Relaxed structures from a DFT study of Al on Zn's site at the threading mixed (a+c) dislocation in ZnO (P63mc)

They can include metastable forms and reference structures, such as a clean host or a free molecule. Learned potentials proposed many of the starting structures, and made any amorphous part.

The defect in the dipole's cell (AlO336Zn335, charge -1), relaxed in r2SCAN:
672
Lattice="19.4025 -19.5811 2.2742 19.1206 19.5811 -3.3933 0 0 10.4225" pbc="T T T"
O 21.903 9.308 -1.958
O 17.105 12.111 -1.98
O 23.561 12.135 -1.982
O 20.354 12.112 -1.913
O 15.594 15.002 -1.895
Zn 28.363 7.498 -1.774
O 18.903 14.923 -1.795
O 22.143 14.935 -1.802
Zn 13.822 10.262 -1.647
Zn 26.736 10.259 -1.612
O 17.642 17.735 -1.576
O 20.868 17.725 -1.585
Zn 15.415 7.339 -1.509
Zn 26.885 4.755 -1.376
Zn 25.158 7.494 -1.43
Zn 17.027 10.207 -1.41
Zn 23.52 10.268 -1.385
Zn 15.47 13.074 -1.421
Zn 25.19 13.066 -1.397
Zn 18.694 7.416 -1.308
Zn 21.951 7.463 -1.282
Zn 20.283 10.232 -1.32
Zn 18.723 13.021 -1.277
Zn 21.968 13.047 -1.27
Zn 23.729 4.693 -1.156
Zn 17.263 15.832 -1.155
Zn 20.511 4.667 -1.11
Zn 20.528 15.832 -1.106
Zn 28.886 2.112 -1.042
Zn 35.746 0.906 -0.947
Zn 32.531 1.28 -0.94
Zn 25.733 1.937 -0.935
Zn 19.267 18.625 -0.869
Zn 19.351 1.903 -0.832
Zn 22.546 1.908 -0.846
Zn 30.634 -0.524 -0.742
O 32.931 4.802 -0.684
Zn 27.657 -0.812 -0.609
Zn 24.503 -0.877 -0.542
O 8.451 1.944 -0.513
O 11.65 1.885 -0.537
Zn 34.597 3.759 -0.431
O 7.218 4.711 -0.283
Zn 26.541 -3.664 -0.182
Zn 13.011 0.561 -0.225
O 31.651 -4.404 -0.053
Zn 29.801 -3.526 -0.12
O 10.547 4.623 -0.125
O 9.028 7.482 -0.078
Zn 3.65 0.922 0.043
Zn 6.848 0.935 0.018
Zn 10.028 0.879 -0.001
O 29.852 4.808 -0.001
Zn 17.028 -3.744 0.143
O 10.696 10.326 0.079
Zn 28.369 -6.424 0.169
O 12.303 7.375 0.177
O 28.26 7.553 0.191
Zn 5.585 3.738 0.252
Zn 8.831 3.715 0.31
O 13.884 10.249 0.349
Zn 31.571 4.084 0.392
O 13.954 4.394 0.35
Zn 7.363 6.544 0.44
O 26.664 10.307 0.356
Zn 31.617 -6.335 0.487
Zn 12.123 3.571 0.512
O 15.477 7.336 0.489
O 25.117 7.499 0.537
O 12.357 -4.718 0.648
O 26.847 4.727 0.589
Zn 10.59 6.463 0.609
Zn 29.935 6.664 0.613
O 17.063 10.223 0.579
O 23.486 10.293 0.588
O 15.521 13.106 0.576
O 25.129 13.123 0.576
Zn 15.581 -6.57 0.688
O 33.791 -1.726 0.733
O 18.72 7.402 0.678
O 21.947 7.453 0.694
O 20.285 10.246 0.659
O 18.736 13.057 0.706
O 21.942 13.088 0.707
O 10.752 -7.483 0.805
O 17.249 4.537 0.771
O 23.734 4.659 0.817
Zn 12.225 9.26 0.812
Zn 28.336 9.402 0.816
O 17.335 15.897 0.835
Zn 33.308 -3.643 0.914
O 28.983 1.996 0.934
O 20.529 4.624 0.874
Zn 13.824 6.313 0.941
O 20.524 15.891 0.875
Zn 14.056 -3.894 1.048
O 35.748 0.992 1.035
O 32.545 1.313 1.041
O 25.779 1.874 1.046
Zn 13.871 12.093 1.002
O 22.579 1.854 1.136
Zn 28.49 3.876 1.146
Zn 26.773 6.616 1.078
Zn 15.426 9.225 1.089
Zn 25.126 9.363 1.13
O 19.251 18.696 1.11
O 7.597 -7.461 1.19
Zn 12.432 -6.581 1.226
O 9.301 -4.686 1.216
O 30.529 -0.608 1.238
O 16.163 1.708 1.175
O 19.374 1.827 1.153
Zn 17.098 12.086 1.237
Zn 17.084 6.455 1.257
Zn 23.579 6.55 1.317
Zn 18.668 9.289 1.261
Zn 21.914 9.33 1.278
Zn 20.351 12.101 1.317
Zn 23.574 12.136 1.257
Zn 15.699 14.934 1.307
Zn 10.824 -9.335 1.402
O 24.55 -0.935 1.44
O 27.734 -0.888 1.395
Zn 35.472 -0.931 1.443
Zn 15.579 3.616 1.352
Zn 20.348 6.524 1.373
Zn 18.926 14.883 1.43
Zn 22.143 14.91 1.431
O 6.205 -4.63 1.479
O 11.322 -1.949 1.516
O 14.912 -1.397 1.54
O 18.118 -1.024 1.548
O 21.34 -0.958 1.481
Zn 18.899 3.721 1.548
Zn 25.359 3.762 1.458
O 34.517 3.866 1.525
Zn 32.437 -0.638 1.615
Zn 22.156 3.742 1.57
Zn 20.861 17.685 1.643
Zn 9.258 -6.571 1.709
O 8.162 -1.82 1.662
O 12.965 0.583 1.731
Zn 17.66 17.677 1.653
Zn 10.954 -3.84 1.77
O 23.331 -3.74 1.766
O 26.544 -3.721 1.802
O 29.549 -3.279 1.769
O 4.96 -1.826 1.762
Zn 24.204 0.972 1.843
Zn 27.442 1.076 1.759
Zn 30.731 1.669 1.824
Zn 34.211 1.95 1.823
O 20.127 -3.756 1.852
Zn 17.821 0.903 1.918
Zn 20.993 0.949 1.885
O 20.135 -14.887 2.048
O 23.355 -14.876 1.967
O 21.905 -6.542 2.028
O 25.145 -6.528 1.998
Al 29.28 -1.572 2.039
O 3.67 0.966 2.023
O 6.874 0.987 1.997
O 10.044 0.954 1.971
O 21.901 -12.111 2.119
O 25.149 -12.086 2.088
O 23.572 -9.321 2.1
O 26.841 -9.279 2.147
O 16.964 -3.883 2.104
Zn 7.829 -3.71 2.095
Zn 14.85 0.623 2.096
O 20.344 -9.34 2.212
O 18.696 -6.589 2.226
O 28.437 -6.414 2.165
Zn 4.635 -3.715 2.242
Zn 22.96 -1.84 2.191
Zn 26.142 -1.824 2.177
O 31.37 3.718 2.227
O 5.607 3.785 2.236
O 16.98 -14.829 2.258
O 18.695 -12.09 2.295
Zn 19.764 -1.855 2.262
Zn 13.039 -1.45 2.337
Zn 9.822 -0.97 2.347
O 8.872 3.783 2.3
Zn 19.846 -18.688 2.366
Zn 16.582 -1.972 2.364
Zn 6.584 -0.915 2.437
O 7.383 6.583 2.422
O 17.122 -9.324 2.489
O 31.722 -6.395 2.512
Zn 21.754 -4.641 2.518
Zn 24.948 -4.626 2.489
Zn 3.361 -0.93 2.493
O 12.204 3.672 2.516
Zn 21.767 -15.873 2.558
O 15.497 -12.063 2.627
Zn 28.26 -4.471 2.567
Zn 33.063 4.65 2.591
O 10.632 6.503 2.596
O 29.858 6.551 2.579
Zn 18.584 -15.898 2.684
Zn 23.539 -13.049 2.685
Zn 25.208 -10.222 2.735
Zn 23.538 -7.439 2.672
Zn 26.785 -7.379 2.701
O 15.493 -6.542 2.652
Zn 18.628 -4.69 2.704
Zn 11.729 1.741 2.682
Zn 2.071 1.859 2.749
Zn 5.279 1.889 2.714
Zn 8.489 1.877 2.719
Zn 20.327 -13.073 2.785
Zn 21.986 -10.262 2.777
Zn 28.436 -10.226 2.844
Zn 20.353 -7.468 2.793
O 12.276 9.274 2.809
O 28.268 9.336 2.781
O 13.926 -9.3 2.909
Zn 30.017 -7.358 2.939
O 13.851 -3.659 2.907
O 33.528 -3.567 2.947
Zn 7.235 4.68 2.942
O 13.879 6.315 2.945
Zn 17.157 -13.038 3.036
Zn 18.786 -10.252 2.97
O 26.704 6.537 3.046
O 13.906 12.141 3
O 12.318 -12.038 3.109
Zn 17.17 -7.462 3.093
O 28.366 3.725 3.114
Zn 10.531 4.579 3.087
Zn 9.003 7.472 3.141
O 15.464 9.221 3.084
O 25.088 9.326 3.099
O 12.339 -6.499 3.194
Zn 15.504 -4.655 3.2
O 17.119 6.419 3.245
O 18.688 9.272 3.244
O 17.127 12.096 3.226
O 23.565 12.133 3.229
Zn 15.603 -10.233 3.319
Zn 32.084 -4.733 3.35
Zn 30.045 4.729 3.268
O 23.54 6.498 3.291
O 21.906 9.307 3.253
Zn 10.651 10.307 3.29
O 20.363 12.107 3.297
O 15.664 14.977 3.304
O 10.737 -9.27 3.369
O 35.478 -0.855 3.422
O 15.644 3.538 3.359
O 25.281 3.687 3.43
O 20.346 6.48 3.353
Zn 12.241 7.36 3.386
Zn 28.364 7.502 3.44
O 18.928 14.915 3.416
O 22.153 14.932 3.409
Zn 14.007 -12.962 3.477
O 18.908 3.653 3.537
Zn 13.84 4.393 3.532
Zn 14.011 -7.459 3.56
O 32.435 -0.595 3.568
O 22.122 3.67 3.55
Zn 13.837 10.228 3.586
Zn 26.737 10.26 3.6
O 17.666 17.728 3.639
O 20.88 17.723 3.626
O 9.17 -6.497 3.676
O 10.811 -3.704 3.733
O 27.322 0.996 3.73
Zn 15.418 7.327 3.707
Zn 12.414 -10.2 3.77
O 29.202 -1.498 3.79
O 24.131 0.882 3.823
O 30.66 1.437 3.78
O 34.235 2.087 3.8
Zn 26.887 4.755 3.833
Zn 25.158 7.495 3.782
Zn 17.036 10.198 3.805
Zn 23.522 10.267 3.827
Zn 15.498 13.053 3.795
Zn 25.193 13.066 3.815
Zn 12.522 -4.667 3.898
Zn 33.842 -1.833 3.95
O 17.78 0.828 3.894
O 20.945 0.867 3.864
Zn 18.696 7.411 3.904
Zn 21.95 7.463 3.931
Zn 20.287 10.229 3.893
Zn 18.735 13.015 3.936
Zn 21.973 13.045 3.942
Zn 17.21 4.591 3.983
Zn 10.848 -7.439 4.053
O 7.741 -3.629 4.067
O 14.773 0.571 4.055
Zn 20.51 4.666 4.102
Zn 23.725 4.699 4.057
Zn 17.306 15.826 4.079
Zn 20.544 15.832 4.109
O 4.587 -3.65 4.218
O 19.713 -1.934 4.24
O 22.914 -1.916 4.17
O 26.111 -1.891 4.154
Zn 28.887 2.11 4.168
O 19.855 -18.634 4.346
O 16.586 -2.102 4.34
O 12.955 -1.319 4.298
O 9.733 -0.878 4.333
Zn 35.759 0.91 4.258
Zn 32.571 1.278 4.302
Zn 25.715 1.961 4.294
Zn 19.286 18.627 4.345
Zn 7.639 -7.446 4.437
O 6.516 -0.84 4.417
Zn 30.66 -0.496 4.447
Zn 16.149 1.849 4.386
Zn 19.351 1.901 4.38
Zn 22.542 1.91 4.366
O 21.772 -15.827 4.537
Zn 9.336 -4.715 4.465
O 21.714 -4.686 4.493
O 24.978 -4.652 4.473
O 3.318 -0.864 4.472
O 32.901 4.761 4.54
O 23.519 -7.442 4.649
O 28.354 -4.554 4.597
Zn 27.637 -0.744 4.638
O 18.565 -15.836 4.659
O 23.537 -13.015 4.663
O 25.206 -10.208 4.715
O 26.793 -7.401 4.691
O 18.537 -4.755 4.67
Zn 6.206 -4.651 4.72
Zn 21.319 -0.889 4.709
Zn 24.506 -0.871 4.677
O 2.03 1.918 4.726
O 5.239 1.945 4.693
O 8.453 1.944 4.698
O 11.652 1.886 4.675
O 20.302 -13.035 4.759
O 21.959 -10.243 4.751
O 28.467 -10.208 4.833
O 20.292 -7.482 4.763
Zn 11.246 -2.072 4.759
Zn 14.888 -1.306 4.772
Zn 18.104 -0.913 4.772
Zn 34.597 3.756 4.786
O 18.728 -10.246 4.938
O 30.1 -7.357 4.942
Zn 8.129 -1.872 4.893
O 7.218 4.71 4.928
O 17.098 -13.004 5.001
Zn 23.338 -3.677 4.993
Zn 26.593 -3.63 5.01
Zn 4.94 -1.864 4.994
Zn 13.012 0.561 4.986
Zn 18.275 -17.737 5.111
O 17.073 -7.503 5.059
Zn 20.138 -3.677 5.086
O 10.549 4.624 5.087
O 9.028 7.478 5.133
Zn 23.393 -14.907 5.2
Zn 25.132 -6.471 5.231
O 15.345 -4.763 5.155
Zn 6.85 0.936 5.229
Zn 10.029 0.879 5.21
O 29.87 4.777 5.231
Zn 20.196 -14.927 5.287
Zn 25.155 -12.09 5.317
O 15.513 -10.265 5.285
Zn 23.58 -9.29 5.335
Zn 21.914 -6.487 5.264
O 31.827 -4.515 5.252
Zn 3.654 0.923 5.253
O 10.696 10.316 5.285
O 13.894 -13.041 5.439
Zn 21.937 -12.113 5.358
Zn 26.814 -9.271 5.37
Zn 28.373 -6.455 5.351
Zn 29.973 -3.943 5.416
Zn 17.032 -3.745 5.355
O 12.306 7.38 5.388
O 28.268 7.542 5.405
Zn 17.068 -14.896 5.502
Zn 18.759 -12.109 5.539
Zn 20.381 -9.315 5.454
O 13.901 -7.511 5.523
Zn 18.736 -6.535 5.471
Zn 5.585 3.738 5.463
Zn 8.832 3.716 5.521
Zn 31.563 3.971 5.624
O 13.956 4.398 5.562
O 13.878 10.283 5.577
O 26.666 10.304 5.568
O 12.324 -10.255 5.734
Zn 17.187 -9.337 5.735
Zn 12.124 3.572 5.724
Zn 7.362 6.543 5.651
O 15.476 7.347 5.704
O 25.12 7.495 5.749
Zn 31.667 -6.492 5.806
O 26.851 4.716 5.8
Zn 10.593 6.465 5.82
Zn 29.941 6.639 5.825
O 17.063 10.227 5.792
O 23.487 10.292 5.8
O 15.517 13.106 5.782
O 25.129 13.122 5.788
Zn 15.581 -12.125 5.879
Zn 15.582 -6.57 5.9
O 12.359 -4.718 5.859
O 33.848 -1.735 5.943
O 18.721 7.404 5.89
O 21.949 7.452 5.906
O 20.285 10.248 5.872
O 18.731 13.058 5.919
O 21.94 13.089 5.919
O 10.753 -7.482 6.017
O 17.249 4.54 5.984
O 23.738 4.655 6.031
Zn 12.23 9.268 6.025
Zn 28.338 9.392 6.026
O 28.965 1.967 6.144
O 20.53 4.624 6.086
O 17.284 15.885 6.064
O 20.507 15.889 6.091
Zn 14.012 -9.348 6.156
Zn 33.456 -3.651 6.216
O 35.763 1 6.244
Zn 13.825 6.316 6.154
Zn 13.835 12.159 6.235
Zn 14.058 -3.893 6.26
O 32.577 1.319 6.271
O 22.578 1.851 6.348
O 25.782 1.864 6.276
Zn 26.776 6.607 6.287
Zn 15.417 9.243 6.301
Zn 25.127 9.361 6.341
O 19.237 18.691 6.324
Zn 12.424 -12.098 6.353
O 7.599 -7.461 6.402
Zn 12.434 -6.581 6.438
O 9.304 -4.686 6.428
O 30.616 -0.611 6.375
O 16.163 1.709 6.386
O 19.373 1.827 6.365
Zn 28.485 3.845 6.359
Zn 17.082 6.46 6.468
Zn 23.581 6.548 6.529
Zn 18.666 9.292 6.473
Zn 21.914 9.33 6.489
Zn 17.088 12.093 6.45
Zn 20.347 12.104 6.529
Zn 23.572 12.137 6.469
Zn 15.604 14.933 6.531
Zn 10.826 -9.334 6.615
O 27.703 -0.918 6.598
Zn 15.579 3.618 6.564
Zn 20.348 6.524 6.585
Zn 18.896 14.886 6.642
Zn 22.132 14.911 6.643
O 6.209 -4.631 6.691
O 11.323 -1.949 6.728
O 21.339 -0.961 6.692
O 24.542 -0.948 6.656
Zn 35.512 -0.918 6.661
Zn 25.362 3.755 6.676
O 34.525 3.873 6.741
O 14.913 -1.398 6.751
O 18.118 -1.025 6.76
Zn 32.486 -0.661 6.826
Zn 18.899 3.722 6.76
Zn 22.157 3.74 6.781
Zn 9.26 -6.571 6.92
O 8.164 -1.82 6.873
O 12.966 0.583 6.942
Zn 17.642 17.671 6.863
Zn 20.852 17.685 6.856
Zn 10.956 -3.84 6.982
O 23.352 -3.745 6.976
O 26.619 -3.74 6.995
O 4.966 -1.827 6.974
Zn 27.444 1.015 6.974
Zn 30.695 1.499 6.989
O 18.237 -17.663 7.088
O 20.134 -3.759 7.064
Zn 17.821 0.903 7.129
Zn 20.992 0.947 7.096
Zn 24.202 0.961 7.052
Zn 34.233 1.958 7.052
O 23.355 -14.877 7.178
O 21.908 -6.543 7.239
O 25.154 -6.532 7.211
O 3.674 0.966 7.234
O 6.877 0.987 7.208
O 10.046 0.954 7.182
O 20.135 -14.885 7.259
O 21.9 -12.11 7.331
O 25.147 -12.091 7.298
O 23.572 -9.32 7.311
O 28.426 -6.489 7.335
O 16.967 -3.884 7.316
Zn 7.832 -3.71 7.307
O 29.972 -3.693 7.333
Zn 29.378 -1.745 7.315
Zn 14.851 0.623 7.307
O 20.342 -9.339 7.423
O 26.834 -9.297 7.355
O 18.696 -6.592 7.437
Zn 22.956 -1.847 7.404
Zn 26.155 -1.835 7.381
O 5.609 3.785 7.447
O 16.976 -14.829 7.467
O 18.69 -12.091 7.506
Zn 4.642 -3.715 7.455
Zn 19.763 -1.858 7.473
Zn 13.04 -1.45 7.548
O 31.379 3.68 7.478
O 8.873 3.783 7.511
Zn 19.854 -18.686 7.576
Zn 16.582 -1.974 7.576
Zn 9.824 -0.97 7.559
Zn 6.588 -0.915 7.649
O 7.384 6.582 7.634
O 17.116 -9.33 7.701
Zn 21.767 -4.642 7.726
Zn 24.981 -4.622 7.685
Zn 3.369 -0.93 7.705
O 12.205 3.672 7.728
Zn 21.767 -15.872 7.769
O 15.484 -12.078 7.844
O 31.692 -6.372 7.774
Zn 28.227 -4.575 7.82
Zn 33.051 4.655 7.787
O 10.634 6.503 7.808
O 29.857 6.546 7.791
Zn 18.583 -15.895 7.894
Zn 23.536 -13.051 7.896
Zn 25.201 -10.23 7.948
Zn 23.541 -7.436 7.884
Zn 26.777 -7.407 7.932
O 15.492 -6.545 7.864
Zn 18.632 -4.692 7.914
Zn 11.731 1.741 7.893
Zn 5.283 1.889 7.926
Zn 8.491 1.877 7.93
Zn 20.325 -13.071 7.996
Zn 21.984 -10.26 7.988
Zn 20.355 -7.467 8.005
Zn 2.078 1.861 7.962
O 12.27 9.277 8.021
O 28.267 9.334 7.992
Zn 28.436 -10.23 8.057
O 13.922 -9.304 8.121
O 13.852 -3.661 8.119
Zn 17.154 -13.039 8.248
Zn 18.784 -10.252 8.181
Zn 30.009 -7.373 8.173
O 33.43 -3.587 8.195
Zn 7.237 4.68 8.154
O 13.879 6.318 8.157
O 13.86 12.185 8.23
O 12.313 -12.046 8.317
Zn 17.168 -7.466 8.304
Zn 31.639 -4.452 8.346
O 28.354 3.709 8.328
Zn 10.533 4.579 8.298
O 26.702 6.533 8.256
O 15.452 9.236 8.294
O 25.086 9.326 8.31
O 12.338 -6.5 8.406
Zn 15.506 -4.657 8.411
Zn 9.005 7.471 8.352
Zn 15.596 -10.244 8.529
Zn 30.039 4.714 8.456
O 17.116 6.425 8.456
O 23.54 6.494 8.503
O 18.681 9.279 8.456
Zn 10.651 10.317 8.503
O 10.738 -9.274 8.582
O 35.457 -0.857 8.637
O 15.645 3.54 8.57
O 25.286 3.673 8.647
O 20.344 6.482 8.565
Zn 12.241 7.365 8.597
Zn 13.989 -12.994 8.682
O 18.908 3.656 8.748
Zn 13.842 4.396 8.743
Zn 14.01 -7.463 8.771
O 32.405 -0.613 8.79
O 22.122 3.669 8.761
O 9.17 -6.498 8.888
O 10.81 -3.704 8.944
Zn 12.413 -10.21 8.982
O 24.134 0.876 9.033
O 27.351 0.936 8.961
O 30.605 1.34 8.959
O 34.214 2.083 9.027
Zn 12.521 -4.669 9.109
O 17.779 0.83 9.105
O 20.946 0.869 9.075
Zn 33.821 -1.848 9.157
Zn 17.21 4.596 9.193
Zn 10.848 -7.442 9.264
O 7.739 -3.63 9.279
O 29.271 -1.818 9.292
O 14.772 0.572 9.266
O 4.58 -3.651 9.431
O 22.905 -1.918 9.383
O 26.103 -1.911 9.366
O 19.709 -1.933 9.451
O 12.954 -1.318 9.51
O 9.731 -0.879 9.544
O 19.863 -18.633 9.558
Zn 7.639 -7.449 9.648
O 16.584 -2.101 9.552
O 6.513 -0.841 9.629
Zn 16.148 1.851 9.597
O 21.775 -15.826 9.749
Zn 9.334 -4.715 9.676
O 21.698 -4.691 9.7
O 24.934 -4.668 9.666
O 3.311 -0.866 9.684
O 28.221 -4.621 9.785
O 18.569 -15.832 9.87
O 23.538 -13.016 9.874
O 25.205 -10.212 9.928
O 23.512 -7.449 9.86
O 26.789 -7.41 9.918
O 18.531 -4.755 9.88
Zn 6.202 -4.651 9.932
Zn 21.314 -0.887 9.921
O 2.024 1.916 9.939
O 5.236 1.944 9.905
O 20.303 -13.034 9.97
O 21.958 -10.245 9.961
O 28.468 -10.21 10.046
O 20.289 -7.484 9.974
Zn 11.245 -2.073 9.97
Zn 14.886 -1.305 9.983
Zn 18.102 -0.911 9.983
O 18.728 -10.245 10.149
Zn 8.127 -1.872 10.105
O 17.101 -13 10.212
O 30.071 -7.358 10.171
Zn 23.317 -3.681 10.205
Zn 4.936 -1.864 10.205
Zn 18.287 -17.732 10.325
O 17.072 -7.503 10.27
Zn 20.13 -3.676 10.297
Zn 23.395 -14.908 10.412
Zn 25.127 -6.477 10.438
O 15.343 -4.764 10.366
Zn 20.2 -14.925 10.499
Zn 25.156 -12.093 10.53
O 15.513 -10.262 10.494
Zn 23.58 -9.294 10.546
Zn 21.911 -6.489 10.475
O 13.893 -13.035 10.645
Zn 21.938 -12.114 10.569
Zn 26.816 -9.276 10.583
Zn 17.075 -14.889 10.716
Zn 20.381 -9.315 10.665
O 13.9 -7.511 10.735
Zn 18.734 -6.534 10.682
Zn 18.762 -12.107 10.751
O 12.323 -10.258 10.947
Zn 17.187 -9.336 10.944
Zn 15.579 -12.123 11.084
Zn 14.011 -9.349 11.366
Zn 12.422 -12.102 11.565
O 18.226 -17.666 12.301
